Calculated properties

Calculations on neutral interstitial Cu in trigonal PbLaSbO6 (P312, trigonal) (periodic cell with 27 atoms) with HSE yield a theoretical gap between filled and empty levels of 0.000 eV.

With rVV10, we obtain for Sn substituting for Sb (site 1 of 4) in Ge2Sb4Se3Te5 (R3m) (25% Sn) a theoretical gap between filled and empty levels of 0.000 eV.

Calculations on trigonal Al3GaP3As (P3m1, trigonal) with r²SCAN yield a volume of 21.1 Å³ per atom.

With r²SCAN, we obtain for neutral Al on the Au site (site 1 of 3) in orthorhombic AlAu3Ba4 (Pmm2, orthorhombic) (pure-element reservoirs, 32-atom supercell) a formation energy of 1.31 eV.